[DFT (r2SCAN)] hexagonal MoIr5 intermetallic [P-62m, #189]: shear modulus = 178 GPa, Young's modulus = 460 GPa, Poisson ratio = 0.29, density = 20.4 g/cm³, hydrostatic bulk modulus = 367 GPa, universal anisotropy index = 0.30